Relaxed structures from a DFT study of these cases:
- an N vacancy with added H near the interface of SiO2 on the polar faces of Al0.25Ga0.75N
- an N vacancy near the interface of SiO2 on the polar faces of Al0.25Ga0.75N

They can include metastable forms and reference structures, such as a clean host or a free molecule. Learned potentials proposed many of the starting structures, and made any amorphous part.

A periodic cell (Al20Ga59H7N74O73Si33, charge +4), relaxed in r2SCAN:
266
Lattice="11.4786 0 0 -0.4415 11.4701 0 0.8757 -0.6175 24.9292" pbc="T T T"
N 8.465 7.176 0.488
N 2.271 8.828 0.46
N 4.584 11.059 0.586
N 9.369 4.154 0.692
N 3.264 5.714 0.727
N 0.13 6.444 0.711
N 5.39 7.925 0.688
N 6.209 4.894 0.757
N 10.72 9.557 0.845
N 7.743 10.316 0.84
N 1.85 0.416 0.876
N 10.336 1.131 0.94
N 7.186 1.898 0.875
N 1 3.392 0.853
N 4.096 2.693 0.97
Ga 7.997 5.406 1.237
Ga 10.258 7.706 1.217
Ga 4.063 9.292 1.198
Ga 6.753 0.078 1.33
Ga 3.711 0.844 1.299
Ga 11.12 4.696 1.324
Ga 1.89 7.023 1.258
Ga 7.184 8.506 1.287
Al 1.018 10.061 1.26
Al 0.557 1.655 1.449
Ga 8.973 2.389 1.392
Ga 2.749 3.975 1.418
Al 4.985 6.169 1.374
Al 9.447 10.849 1.415
Ga 5.876 3.169 1.492
N 7.99 5.441 3.244
N 10.232 7.71 3.22
N 4.066 9.217 3.238
N 1.057 9.972 3.203
N 6.729 0.08 3.307
N 3.686 0.847 3.304
N 0.584 1.641 3.33
N 11.131 4.681 3.288
N 4.964 6.209 3.296
N 1.935 6.998 3.273
N 7.116 8.474 3.252
N 9.399 10.784 3.304
N 8.925 2.4 3.355
N 5.865 3.199 3.421
N 2.768 3.992 3.37
Ga 1.903 0.316 3.84
Ga 0.125 6.47 3.848
Al 5.387 7.977 3.848
Ga 10.734 9.492 3.833
Ga 10.273 1.116 3.891
Ga 7.16 1.867 3.945
Ga 4.079 2.654 3.921
Ga 0.994 3.435 3.927
Ga 9.348 4.208 3.895
Al 6.28 4.966 3.91
Al 3.222 5.736 3.906
Ga 8.465 7.211 3.866
Al 2.338 8.746 3.859
Ga 7.615 10.259 3.875
Ga 4.532 11.007 3.891
N 1.884 0.32 5.819
N 6.281 4.951 5.835
N 8.454 7.227 5.843
N 5.374 8.008 5.793
N 2.352 8.714 5.823
N 10.71 9.5 5.816
N 10.255 1.1 5.852
N 7.13 1.829 5.912
N 4.064 2.646 5.896
N 0.959 3.439 5.887
N 9.393 4.212 5.863
N 3.189 5.731 5.852
N 0.141 6.431 5.861
N 7.562 10.29 5.861
N 4.547 10.99 5.927
Al 6.733 0.075 6.434
Ga 3.638 0.847 6.405
Ga 0.556 1.614 6.396
Ga 8.925 2.404 6.399
Al 11.128 4.676 6.426
Al 1.873 6.96 6.402
Ga 10.237 7.709 6.392
Al 4.088 9.218 6.404
Ga 0.998 10.007 6.399
Ga 9.353 10.773 6.396
Ga 5.84 3.174 6.481
Ga 2.738 3.931 6.462
Ga 8.036 5.446 6.505
Ga 4.979 6.228 6.478
Ga 7.135 8.498 6.478
N 8.91 2.39 8.332
N 11.122 4.626 8.341
N 6.711 0.088 8.399
N 3.617 0.869 8.426
N 0.584 1.567 8.354
N 1.883 6.934 8.36
N 10.189 7.714 8.35
N 4.122 9.197 8.392
N 0.992 10.055 8.417
N 9.318 10.765 8.377
N 5.798 3.201 8.487
N 2.775 3.867 8.492
N 7.986 5.417 8.494
N 5.03 6.232 8.522
N 7.09 8.482 8.497
Ga 4.492 11.029 8.734
Al 1.88 0.363 8.941
Ga 10.242 1.115 8.863
Ga 11.511 6.431 8.879
Ga 2.32 8.737 8.875
Ga 10.643 9.483 8.905
Ga 7.172 1.905 8.967
Al 4.095 2.604 9.011
Ga 0.943 3.345 8.983
Ga 9.354 4.133 9.029
Ga 3.255 5.675 8.968
Ga 7.567 10.265 9.04
Al 6.282 4.926 9.144
Ga 8.452 7.209 9.101
Al 5.401 7.984 9.154
N 1.866 0.345 10.842
N 10.238 1.145 10.76
N 11.551 6.456 10.799
N 7.228 1.889 10.92
N 4.058 2.58 10.943
N 2.286 8.689 10.91
N 10.632 9.507 10.894
N 0.942 3.234 11.048
N 9.392 4.035 10.977
N 6.285 4.9 11.14
N 3.169 5.695 11.061
Al 1.79 6.904 11.089
N 8.47 7.222 11.068
Ga 0.928 10.04 11.129
N 7.55 10.33 11.13
N 5.329 8.068 11.152
Ga 2.704 3.863 11.269
O 4.465 10.959 11.309
Ga 9.4 10.874 11.361
Al 0.448 1.416 11.523
Ga 11.151 4.66 11.509
Ga 6.696 0.214 11.564
Al 8.982 2.281 11.583
Ga 5.844 3.054 11.619
Ga 8.149 5.377 11.701
Ga 10.272 7.708 11.688
Al 3.941 9.234 11.666
Ga 3.494 0.925 11.827
Ga 4.973 6.204 11.818
Ga 7.195 8.497 11.801
O 11.455 0.48 12.983
O 5.69 1.845 13.096
H 2.118 8.716 13.127
O 9.108 1.622 13.221
O 11.54 5.24 13.191
H 10.607 7.938 13.172
H 3.17 0.781 13.315
O 2.883 9.274 13.314
O 8.847 5.274 13.373
O 5.029 6.329 13.628
O 7.557 8.659 13.618
Si 10.218 0.749 14.037
Si 10.254 5.28 14.157
O 9.123 10.718 14.353
Si 5.504 2.31 14.663
O 6.521 3.577 14.816
Si 8.016 9.608 14.803
O 4.376 10.323 14.873
O 3.961 2.728 14.959
O 3.147 5.178 15.046
Si 3.198 9.259 15.023
O 10.399 4.005 15.12
Si 4.301 6.332 15.067
O 10.234 6.623 15.121
O 3.508 7.736 15.265
O 10.819 1.438 15.352
O 1.382 3.146 15.532
O 5.939 1.105 15.643
O 6.821 10.314 15.587
Si 2.892 3.715 15.716
Si 11.288 2.908 15.888
O 7.909 5.658 15.884
O 1.947 9.664 15.911
Si 5.406 10.999 15.942
Si 7.321 4.116 16.121
O 8.727 8.601 16.106
Si 9.039 6.79 16.162
O 5.277 6.333 16.366
O 8.415 3.04 16.604
O 11.015 9.787 16.672
O 3.181 3.848 17.274
O 6.245 4.18 17.329
Si 1.04 9.496 17.268
Si 9.568 9.623 17.341
O 4.812 10.622 17.374
O 10.873 2.998 17.459
O 8.641 10.922 17.547
O 9.474 6.666 17.685
Si 5.746 5.653 17.788
Si 9.316 3.026 17.972
O 1.095 8.031 17.966
O 1.5 10.649 18.299
O 7.028 6.325 18.541
Si 3.181 4.623 18.695
O 8.93 4.361 18.806
O 1.901 5.607 18.83
O 4.503 5.566 18.786
O 9.789 9.012 18.798
Si 5.367 -0.371 18.945
Si 8.493 0.191 18.936
O 8.98 1.722 18.853
Si 8.585 5.941 18.87
O 6.91 0.079 19.045
O 4.46 0.954 19.139
Si 1.473 7.105 19.286
Si 1.694 -0.337 19.849
O 3.295 3.44 19.758
O 4.487 9.811 19.832
O 2.737 7.816 19.985
O 2.1 1.193 20.115
Si 3.567 1.901 20.135
Si 9.923 9.904 20.185
O 8.634 10.866 20.22
O 11.17 10.911 20.151
O 9.042 6.541 20.271
O 11.686 6.933 20.305
Si 3.315 9.128 20.745
O 2.119 10.218 20.846
Si 10.289 7.167 21.094
O 10.072 8.764 21.288
O 4.373 1.991 21.521
O 5.774 -0.21 22.069
O 3.661 8.682 22.268
Si 5.241 1.199 22.613
O 10.147 6.495 22.585
O 5.338 4.193 23.236
O 1.555 7.309 23.23
O 6.142 8.643 23.164
O 11.47 4.267 23.294
O 2.734 4.692 23.347
O 6.44 1.947 23.414
O 10.153 1.917 23.392
O 8.771 4.144 23.39
O 7.386 6.261 23.386
O 1.52 0.876 23.504
O 4.654 6.614 23.544
O 8.729 8.33 23.547
Ga 5.989 10.383 23.5
O 8.176 -0.558 23.566
Si 2.693 8.377 23.556
O 10.312 10.352 23.628
O 4.105 0.666 23.728
Ga 7.008 3.737 23.727
Ga 1.175 5.571 23.673
Si 8.948 6.742 23.667
O 1.992 9.857 23.695
Si 10.188 3.465 23.796
Si 4.184 5.075 23.843
Si 6.13 7.235 23.829
Ga 11.25 0.599 23.876
Si 2.696 -0.052 24.035
Si 8.835 9.855 23.992
H 8.017 1.26 24.777
H 1.907 2.763 24.755
H 11.539 9.031 24.751
H 5.07 2.122 24.885

A periodic cell (Al20Ga59H7N74O73Si33, charge +4), relaxed in r2SCAN:
266
Lattice="11.4786 0 0 -0.4415 11.4701 0 0.8757 -0.6175 24.9292" pbc="T T T"
N 8.482 7.165 0.482
N 2.296 8.816 0.456
N 4.607 11.047 0.591
N 9.396 4.14 0.687
N 3.287 5.699 0.734
N 0.15 6.429 0.704
N 5.409 7.913 0.698
N 1.022 3.378 0.847
N 6.229 4.881 0.763
N 10.743 9.545 0.834
N 7.768 10.302 0.849
N 1.87 0.405 0.866
N 10.361 1.121 0.934
N 7.216 1.89 0.87
N 4.122 2.68 0.955
Ga 8.023 5.39 1.226
Ga 1.909 7.012 1.248
Ga 10.283 7.696 1.205
Ga 4.085 9.282 1.2
Al 1.041 10.052 1.248
Ga 6.779 0.071 1.323
Ga 3.731 0.834 1.289
Ga 11.146 4.683 1.323
Ga 7.205 8.494 1.294
Al 0.582 1.642 1.448
Ga 9.002 2.378 1.395
Ga 2.772 3.954 1.411
Al 5.008 6.158 1.38
Al 9.477 10.84 1.41
Ga 5.898 3.15 1.488
N 8.028 5.428 3.236
N 10.265 7.704 3.206
N 1.083 9.967 3.19
N 6.762 0.076 3.298
N 3.71 0.842 3.289
N 0.612 1.63 3.328
N 11.161 4.669 3.288
N 4.995 6.203 3.315
N 1.957 6.989 3.258
N 7.145 8.465 3.279
N 4.1 9.207 3.258
N 9.436 10.779 3.299
N 8.958 2.387 3.36
N 5.892 3.18 3.417
N 2.793 3.972 3.361
Ga 1.934 0.308 3.843
Ga 0.149 6.46 3.846
Al 2.355 8.738 3.843
Ga 10.765 9.483 3.832
Ga 10.309 1.104 3.904
Ga 4.104 2.639 3.927
Ga 1.02 3.42 3.933
Ga 9.384 4.194 3.9
Al 6.322 4.942 3.89
Al 3.234 5.719 3.881
Ga 8.513 7.193 3.853
Al 5.415 7.971 3.863
Ga 7.656 10.269 3.865
Ga 4.563 11.018 3.879
Ga 7.194 1.856 3.95
N 1.923 0.315 5.816
N 6.335 4.92 5.81
N 3.197 5.709 5.815
N 8.524 7.206 5.832
N 2.367 8.71 5.787
N 10.742 9.492 5.81
N 10.299 1.09 5.867
N 7.171 1.815 5.92
N 4.095 2.637 5.905
N 0.985 3.424 5.894
N 9.431 4.2 5.871
N 0.171 6.422 5.854
N 5.407 8.002 5.909
N 7.614 10.312 5.856
N 4.583 11.011 5.892
Al 4.065 9.277 6.349
Ga 3.668 0.836 6.44
Ga 0.6 1.599 6.425
Ga 8.967 2.391 6.413
Al 11.165 4.672 6.44
Ga 4.981 6.13 6.385
Al 1.902 6.958 6.389
Ga 10.299 7.71 6.426
Ga 7.261 8.517 6.402
Ga 1.024 10.006 6.411
Ga 9.412 10.766 6.432
Al 6.758 0.067 6.455
Ga 5.878 3.151 6.486
Ga 2.757 3.916 6.47
Ga 8.078 5.434 6.508
N 8.953 2.381 8.347
N 1.922 6.934 8.318
N 4.123 9.239 8.322
N 6.741 0.072 8.423
N 0.633 1.547 8.386
N 11.163 4.63 8.357
N 10.252 7.726 8.392
Al 5.437 7.966 8.413
N 7.175 8.49 8.445
N 1.041 10.049 8.387
N 9.385 10.742 8.42
N 3.647 0.854 8.456
N 5.836 3.199 8.485
N 2.804 3.874 8.492
N 8.02 5.422 8.495
N 5.044 6.184 8.454
Ga 10.288 1.105 8.896
Ga 0.102 6.434 8.914
Ga 2.34 8.73 8.905
Ga 4.522 11.029 8.869
Al 1.911 0.316 9.015
Ga 7.208 1.902 8.976
Al 4.121 2.606 9.007
Ga 0.977 3.334 9.003
Ga 9.395 4.133 9.036
Ga 3.261 5.691 8.982
Ga 10.755 9.491 9.009
Al 6.313 4.929 9.145
Ga 8.505 7.21 9.112
Ga 7.623 10.266 9.059
N 10.277 1.144 10.791
N 0.146 6.459 10.839
N 2.381 8.66 10.843
N 1.902 0.3 10.913
N 7.258 1.895 10.931
N 4.09 2.608 10.92
N 9.423 4.047 10.981
N 10.778 9.52 11.007
N 0.975 3.232 11.071
N 6.306 4.922 11.13
N 3.212 5.703 11.073
N 8.496 7.243 11.071
N 7.611 10.321 11.143
Al 1.853 6.937 11.21
O 4.498 10.973 11.206
Ga 2.733 3.871 11.273
Ga 9.492 10.863 11.411
Ga 6.737 0.205 11.538
Ga 11.185 4.662 11.534
Ga 1.103 9.996 11.545
Al 0.491 1.401 11.561
Al 9.014 2.29 11.593
Ga 5.867 3.064 11.62
Ga 8.172 5.387 11.693
Ga 10.326 7.712 11.716
Ga 3.51 0.986 11.841
Al 3.826 9.333 11.834
Ga 4.971 6.115 11.949
Ga 7.288 8.526 11.886
N 5.307 8.128 12.012
O 11.45 0.492 13.035
H 5.365 8.084 13.043
O 5.63 1.859 13.072
O 2.524 9.683 13.117
O 9.114 1.659 13.236
O 11.511 5.223 13.232
H 10.573 7.877 13.219
H 3.165 0.949 13.329
O 8.814 5.271 13.378
O 4.998 5.859 13.747
O 7.651 8.636 13.69
Si 10.2 0.784 14.075
Si 10.212 5.293 14.178
O 9.093 10.765 14.395
Si 5.416 2.341 14.634
O 3.442 7.765 14.567
Si 2.98 9.308 14.684
O 6.517 3.534 14.76
O 4.287 10.258 14.766
O 3.898 2.879 14.914
Si 7.992 9.657 14.851
Si 4.127 6.348 15.021
O 10.171 6.643 15.133
O 10.324 4.033 15.163
O 2.905 5.288 15.213
O 10.755 1.467 15.41
O 6.732 10.355 15.533
O 5.74 1.087 15.596
O 1.297 3.15 15.605
Si 2.795 3.758 15.762
O 7.775 5.765 15.815
O 1.93 9.505 15.862
Si 5.262 10.966 15.86
Si 11.2 2.942 15.952
Si 7.21 4.212 16.054
Si 8.956 6.831 16.147
O 8.686 8.648 16.139
O 4.997 6.6 16.387
O 8.282 3.167 16.638
O 11.014 9.773 16.664
O 6.037 4.352 17.154
Si 1.042 9.424 17.228
O 3.131 3.79 17.317
Si 9.567 9.649 17.335
O 4.704 10.59 17.307
O 10.738 3.052 17.51
O 8.665 10.969 17.517
Si 5.585 5.803 17.719
O 9.368 6.653 17.671
O 1.051 7.963 17.935
Si 9.173 3.095 18.002
O 1.527 10.57 18.264
O 6.902 6.407 18.481
Si 3.13 4.6 18.719
O 8.819 1.762 18.834
O 4.405 5.608 18.778
O 9.746 9.021 18.788
Si 5.319 -0.424 18.874
Si 8.449 0.198 18.896
O 8.764 4.405 18.87
O 1.821 5.546 18.87
Si 8.445 5.994 18.864
O 6.881 -0.047 18.962
O 4.478 0.939 19.11
Si 1.401 7.062 19.275
Si 1.696 -0.371 19.799
O 3.311 3.429 19.789
O 4.431 9.772 19.782
O 2.109 1.163 20.047
O 2.656 7.785 19.984
Si 3.575 1.873 20.108
O 11.166 10.904 20.091
Si 9.897 9.928 20.162
O 8.628 10.917 20.191
O 8.914 6.622 20.254
O 11.589 6.924 20.265
Si 3.273 9.095 20.716
O 2.094 10.2 20.838
Si 10.204 7.189 21.06
O 10.029 8.792 21.276
O 4.369 1.941 21.505
O 5.799 -0.238 22.057
O 3.658 8.652 22.233
O 10.103 6.488 22.541
Si 5.257 1.171 22.593
O 5.352 4.179 23.237
O 1.566 7.294 23.232
O 6.135 8.63 23.175
O 11.47 4.276 23.278
O 6.453 1.93 23.393
O 10.18 1.906 23.383
O 8.781 4.126 23.399
O 2.749 4.668 23.359
O 7.385 6.244 23.393
O 1.542 0.858 23.491
Si 2.714 8.358 23.54
Ga 6.007 10.373 23.499
O 8.193 -0.569 23.579
O 4.66 6.599 23.552
O 8.723 8.319 23.557
O 10.33 10.338 23.635
O 4.132 0.64 23.722
Ga 7.02 3.714 23.723
Ga 1.193 5.556 23.666
Si 8.945 6.73 23.661
O 2.018 9.839 23.691
Si 10.206 3.453 23.79
Si 4.199 5.057 23.849
Si 6.136 7.222 23.837
Ga 11.273 0.587 23.871
Si 2.717 -0.068 24.025
Si 8.853 9.842 23.999
H 1.929 2.749 24.75
H 11.562 9.021 24.741
H 8.053 1.252 24.771
H 5.096 2.109 24.87

A periodic cell (Al20Ga59H7N74O73Si33, charge +4), relaxed in r2SCAN:
266
Lattice="11.4786 0 0 -0.4415 11.4701 0 0.8757 -0.6175 24.9292" pbc="T T T"
N 8.477 7.153 0.479
N 2.285 8.807 0.458
N 4.602 11.04 0.601
N 9.386 4.13 0.702
N 3.278 5.686 0.734
N 0.146 6.419 0.72
N 5.402 7.9 0.697
N 6.223 4.865 0.766
N 1.864 0.389 0.879
N 7.205 1.873 0.893
N 1.015 3.364 0.865
N 10.735 9.534 0.853
N 7.757 10.294 0.854
N 10.351 1.107 0.954
N 4.115 2.665 0.978
Ga 8.013 5.383 1.243
Ga 10.272 7.682 1.221
Ga 4.076 9.271 1.206
Ga 3.725 0.818 1.313
Ga 11.138 4.67 1.338
Ga 1.907 7.001 1.265
Ga 7.199 8.482 1.296
Al 1.034 10.035 1.268
Ga 6.769 0.053 1.354
Ga 8.992 2.366 1.414
Ga 2.767 3.946 1.428
Al 5 6.142 1.381
Al 9.463 10.824 1.431
Al 0.574 1.627 1.464
Ga 5.892 3.141 1.509
N 10.252 7.682 3.224
N 4.088 9.189 3.241
N 1.077 9.943 3.21
N 6.753 0.049 3.332
N 3.706 0.817 3.313
N 0.602 1.608 3.344
N 11.151 4.648 3.303
N 8.013 5.412 3.256
N 4.986 6.178 3.301
N 1.954 6.968 3.277
N 7.14 8.447 3.266
N 9.419 10.756 3.322
N 8.949 2.368 3.379
N 5.887 3.167 3.44
N 2.787 3.957 3.381
Ga 10.756 9.461 3.847
Ga 1.924 0.286 3.857
Ga 10.298 1.082 3.92
Ga 4.098 2.62 3.939
Ga 1.013 3.4 3.946
Ga 9.37 4.177 3.915
Al 6.301 4.937 3.921
Al 3.243 5.704 3.91
Ga 0.143 6.442 3.856
Ga 8.491 7.182 3.88
Al 5.406 7.948 3.854
Al 2.361 8.717 3.866
Ga 7.641 10.229 3.903
Ga 4.551 10.977 3.908
Ga 7.185 1.836 3.968
N 1.908 0.289 5.83
N 6.305 4.921 5.846
N 3.215 5.694 5.848
N 5.398 7.975 5.796
N 2.381 8.682 5.817
N 10.738 9.464 5.827
N 10.287 1.057 5.889
N 7.162 1.794 5.942
N 4.088 2.607 5.915
N 0.981 3.396 5.911
N 9.42 4.17 5.889
N 0.16 6.398 5.864
N 8.49 7.195 5.861
N 7.597 10.257 5.904
N 4.572 10.959 5.935
Ga 3.658 0.804 6.436
Ga 0.588 1.57 6.439
Ga 8.96 2.361 6.43
Al 11.159 4.646 6.441
Al 1.899 6.926 6.396
Ga 10.273 7.682 6.426
Al 4.112 9.187 6.419
Ga 1.031 9.972 6.412
Ga 9.399 10.727 6.441
Al 6.75 0.039 6.459
Ga 5.865 3.142 6.487
Ga 2.763 3.9 6.472
Ga 8.061 5.414 6.511
Ga 4.996 6.199 6.487
Ga 7.155 8.452 6.487
N 1.907 6.89 8.324
N 6.731 0.049 8.437
N 0.615 1.512 8.415
N 8.955 2.342 8.381
N 11.159 4.596 8.359
N 10.239 7.691 8.396
N 4.153 9.16 8.388
N 1.039 10.017 8.391
N 3.631 0.824 8.451
N 5.829 3.165 8.493
N 2.8 3.836 8.498
N 8.015 5.385 8.5
N 5.046 6.198 8.532
N 7.108 8.424 8.505
N 9.384 10.709 8.453
Ga 4.499 10.981 8.798
Ga 10.283 1.067 8.928
Ga 0.093 6.402 8.907
Ga 2.34 8.689 8.887
Al 1.907 0.282 9.019
Ga 7.195 1.876 8.97
Al 4.115 2.567 9.004
Ga 0.978 3.307 8.997
Ga 9.392 4.116 9.02
Ga 3.262 5.654 8.98
Ga 10.765 9.442 8.994
Ga 7.602 10.201 9.005
Al 6.303 4.897 9.141
Ga 8.491 7.177 9.111
Al 5.406 7.95 9.174
N 0.128 6.418 10.835
N 2.343 8.604 10.828
N 1.898 0.264 10.92
N 10.263 1.073 10.884
N 4.09 2.554 10.916
N 7.263 1.846 10.961
N 9.43 4.019 10.973
N 10.786 9.473 11.01
N 0.974 3.199 11.066
N 6.315 4.869 11.118
N 3.194 5.654 11.078
N 8.503 7.19 11.083
N 7.587 10.251 11.081
Al 1.839 6.883 11.191
N 5.326 8.046 11.205
O 4.491 10.946 11.215
Ga 2.742 3.827 11.266
Ga 9.429 10.743 11.287
Ga 6.72 0.114 11.405
Al 9.012 2.289 11.518
Ga 11.196 4.631 11.519
Ga 1.127 9.95 11.519
Al 0.52 1.387 11.574
Ga 5.85 3.04 11.623
Ga 8.156 5.351 11.684
Ga 10.317 7.667 11.715
Al 3.879 9.229 11.704
Ga 3.524 0.925 11.846
Ga 4.992 6.16 11.834
Ga 7.194 8.447 11.796
O 5.631 1.919 13.11
O 2.616 9.675 13.051
O 11.578 0.672 13.152
O 11.49 5.196 13.226
H 10.56 7.844 13.22
H 3.185 0.939 13.335
O 9.227 1.868 13.381
O 8.781 5.146 13.385
O 5.084 6.026 13.647
O 7.59 8.708 13.6
H 8.89 2.538 14.009
Si 10.36 0.77 14.18
Si 10.191 5.25 14.161
O 9.108 10.817 14.312
O 3.468 7.814 14.565
Si 3.019 9.354 14.64
Si 5.41 2.375 14.658
O 6.516 3.574 14.792
Si 7.983 9.685 14.779
O 4.302 10.327 14.773
O 3.891 2.881 14.948
Si 4.196 6.411 14.944
O 10.294 3.939 15.098
O 2.991 5.314 15.104
O 10.158 6.59 15.121
O 6.771 10.426 15.494
O 5.774 1.137 15.63
O 10.769 1.457 15.554
O 1.302 3.229 15.614
Si 2.817 3.828 15.742
O 7.757 5.804 15.812
O 1.928 9.55 15.795
Si 5.29 11.008 15.859
Si 11.228 2.981 15.997
Si 7.193 4.262 16.087
Si 8.95 6.859 16.126
O 8.705 8.682 16.067
O 5.035 6.619 16.34
O 8.291 3.216 16.635
O 11.023 9.812 16.632
O 6.043 4.394 17.203
Si 1.065 9.456 17.18
O 3.132 3.905 17.295
Si 9.577 9.684 17.308
O 4.767 10.601 17.31
O 10.745 3.172 17.533
O 8.675 11.005 17.491
Si 5.582 5.868 17.71
O 9.36 6.704 17.652
O 1.06 7.994 17.894
Si 9.172 3.161 18.013
O 1.56 10.594 18.222
O 6.898 6.487 18.463
Si 3.143 4.666 18.722
O 8.85 1.805 18.812
O 4.398 5.702 18.767
O 9.75 9.055 18.76
Si 5.354 -0.403 18.878
Si 8.476 0.239 18.883
O 8.733 4.466 18.864
O 1.821 5.588 18.892
Si 8.432 6.063 18.857
O 6.911 -0.001 18.973
O 4.503 0.958 19.097
Si 1.396 7.114 19.259
Si 1.732 -0.333 19.755
O 3.369 3.466 19.753
O 4.469 9.789 19.782
O 2.121 1.214 19.975
O 2.642 7.853 19.96
O 11.205 10.915 20.044
Si 3.597 1.903 20.084
Si 9.924 9.959 20.139
O 8.906 6.683 20.242
O 11.576 6.976 20.238
O 8.672 10.968 20.17
Si 3.291 9.136 20.714
O 2.143 10.278 20.815
Si 10.202 7.229 21.058
O 10.036 8.834 21.264
O 4.36 1.942 21.498
O 5.778 -0.242 22.071
O 3.646 8.656 22.225
O 10.094 6.503 22.523
Si 5.238 1.171 22.6
O 5.349 4.179 23.236
O 1.562 7.288 23.23
O 6.122 8.63 23.183
O 11.453 4.285 23.293
O 6.438 1.925 23.397
O 10.178 1.904 23.394
O 8.774 4.121 23.401
O 2.742 4.662 23.355
O 7.379 6.245 23.387
O 1.529 0.854 23.513
Si 2.708 8.354 23.541
Ga 6.001 10.375 23.515
O 8.189 -0.572 23.575
O 4.649 6.596 23.551
O 8.721 8.318 23.554
O 10.324 10.333 23.645
O 4.112 0.651 23.728
Ga 7.012 3.705 23.734
Ga 1.191 5.552 23.683
Si 8.94 6.728 23.658
O 2.014 9.838 23.684
Si 10.196 3.45 23.805
Si 6.127 7.218 23.839
Ga 11.262 0.581 23.894
Si 4.191 5.052 23.851
Si 2.708 -0.074 24.038
Si 8.845 9.84 24.006
H 8.041 1.23 24.795
H 1.924 2.732 24.768
H 11.553 9.012 24.76
H 5.089 2.089 24.892
